Simulation summary

SiO2 on Si(110), O atom (bonded to 2 Si at 1.64 to 1.67 Å with an angle of 120°; 1.5 Å from the defect's centre; 0.2 Å into the Si from the interface) at a Si vacancy (charge -1; spin moment 1 μB; 1.0 Å into the Si from the interface) in a stack by PBEsol ΔSCF on HSE06 geometries (remark: atoms' shifts narrowly missed their lab check; one small model of the interface) => initial-state part of the O 1s shift (relative to the same atom without the defect) -0.15 eV, final-state (screening) part of the O 1s shift (relative to the same atom without the defect) -0.09 eV
La-doped HfO2/SiO2/Si(001), O atom (bonded to 2 Si at 1.63 to 1.67 Å with an angle of 135°; 3.5 Å from the defect's centre; 0.9 Å into the amorphous SiO2 from the Si/SiO2 interface at the channel's lower face) at a Si dangling bond (backed by three Si) (charge 0; spin moment 1 μB; 0.7 Å into the Si from the Si/SiO2 interface at the channel's lower face) in a stack by PBEsol ΔSCF on HSE06 geometries (remark: atoms' shifts narrowly missed their lab check; one small model of the interface) => initial-state part of the O 1s shift (relative to the mean line inside the amorphous SiO2 on the channel's upper face without the defect) -0.08 eV, final-state (screening) part of the O 1s shift (relative to the mean line inside the amorphous SiO2 on the channel's upper face without the defect) -0.79 eV
α-cristobalite SiO2(101) with 2.4 OSiMe3 and 2.4 OH per nm², O atom (in O4Ru; bonded to Ru; accepting an H bond from O; one of 2 alike) of reacted RuO4 (turned into CH3O4Ru (with CH3 from the slab, on Si)), coverage 0.61 per nm² by r2SCAN ΔSCF on r2SCAN+rVV10 geometries (remark: its lab check passed, but had no case like this; one of several forms of this termination; other products may be lower) => initial-state part of the O 1s shift (relative to the substrate's own line) 1.63 eV
hydroxylated wurtzite ZnO(0001) (5.6 bridging OH/nm²), O atom (in C2H5O3Zn; bonded to O and C) of the adsorbed product of the step O-ZnEt* + O3 → O-Zn(CH2CH2-OOOH)* (earlier: ZnEt2 binds at O-H and loses Et as C2H6), at a coverage of 0.92/nm² by r2SCAN ΔSCF on r2SCAN+rVV10 geometries (remark: not checked against measurements; the slab has an unscreened polarization field; the product may have lower forms) => initial-state part of the O 1s shift (relative to O bonded to O in gaseous O3) -2.26 eV